DFT results

compound, space group, method, result
tetragonal Ru2HfAl, P4/mmm, r²SCAN, "ε″ (interband, 0.5 eV) 23; ε″ (interband, 0.75 eV) 13; ε″ (interband, 1 eV) 9.1; ε″ (interband, 1.25 eV) 6.5; ε″ (interband, 1.5 eV) 8.0; ε″ (interband, 2 eV) 12"
monoclinic CaIn2Sn6, C2/m, r²SCAN, "ε″ (interband, 3 eV) 10; ε″ (interband, 5 eV) 2.9"